[r2SCAN meta-GGA] LaCuAuGa2 (space group I-4m2, tetragonal): heat of formation = -0.6 eV atom⁻¹
[DFT-LDA] Zn4CdS4Te (space group I4/m) (remark: doubtful: it includes the strain energy of another functional's geometry): heat of formation = -0.5 eV atom⁻¹
[r²SCAN+rVV10] Cs2PdIClBr2 (space group Pm, monoclinic): heat of formation = -1.5 eV atom⁻¹
[DFT-LDA] Mn2AlGa (space group P4/mmm, tetragonal): heat of formation = -0.1 eV atom⁻¹
[BEEF-vdW] NiGe (space group I4/mmm, tetragonal): heat of formation = -0.1 eV atom⁻¹
[PET-OMat-S (machine-learned potential)] In8P3Sb5 (space group Cm, monoclinic), ordered Cm structure with 29% unlike-atom pairs: heat of formation = -0.1 eV atom⁻¹
[MACE-MPA-0 (machine-learned potential)] Ta2Ni2Al (space group P4/mbm, tetragonal): heat of formation = -0.3 eV atom⁻¹
[r²SCAN+rVV10] Hf4SnSe6Te4 (space group P3m1, trigonal): heat of formation = -1.1 eV atom⁻¹
[DFT (PBEsol)] LaAlCl6 (space group C2, monoclinic) (remark: doubtful: it includes the strain energy of another functional's geometry): heat of formation = -2.1 eV atom⁻¹
[r2SCAN meta-GGA] Cr2Rh3 (space group I4/mmm, tetragonal) (remark: doubtful: it includes the strain energy of another functional's geometry): heat of formation = 0.0 eV atom⁻¹
[LAK] BaNbP2O8 (space group P-3m1, trigonal) (remark: doubtful: it includes the strain energy of another functional's geometry): heat of formation = -2.8 eV atom⁻¹
[r2SCAN meta-GGA] SrMg2Hg2 (space group I4/mmm, tetragonal): heat of formation = -0.4 eV atom⁻¹
[SevenNet-l3i5 (machine-learned potential)] In7P4As3 (space group R3m, rhombohedral), ordered R3m structure with 43% unlike-atom pairs: heat of formation = -0.2 eV atom⁻¹
[SevenNet-0 (machine-learned potential)] VW2 (space group I4/mmm, tetragonal): heat of formation = -0.2 eV atom⁻¹
[DFT-LDA] Ti3Ni3Si2Ge (space group P-6, hexagonal): heat of formation = -0.8 eV atom⁻¹
[rMS-RPBEl] Sn3S5Se (space group R3) (remark: doubtful: it includes the strain energy of another functional's geometry): heat of formation = -0.3 eV atom⁻¹
[DFT-LDA] Y4CoRhPd (space group P2/m, monoclinic) (remark: doubtful: it includes the strain energy of another functional's geometry): heat of formation = -0.5 eV atom⁻¹
[r2SCAN meta-GGA] SiPtGe (space group Pnma, orthorhombic): heat of formation = -0.2 eV atom⁻¹
[MS0] Fe6InGa3Al2 (space group Cm, monoclinic) (remark: doubtful: it includes the strain energy of another functional's geometry): heat of formation = -0.2 eV atom⁻¹
[DFT-LDA] SnReMoS6 (space group P3m1, trigonal) (remark: doubtful: it includes the strain energy of another functional's geometry): heat of formation = -0.5 eV atom⁻¹
[r2SCAN meta-GGA] Zr2SeS (space group P-3m1, trigonal): heat of formation = -1.6 eV atom⁻¹
[PET-OMat-S (machine-learned potential)] Pt4NiCuGa2 (space group P4/mmm, tetragonal): heat of formation = -0.4 eV atom⁻¹
[DFT-LDA] Hf2TiSe6 (space group R-3, rhombohedral) (remark: doubtful: it includes the strain energy of another functional's geometry): heat of formation = -1.3 eV atom⁻¹
[vdW-DF-cx] VAu (space group P4/mmm, tetragonal) (remark: doubtful: it includes the strain energy of another functional's geometry): heat of formation = 0.1 eV atom⁻¹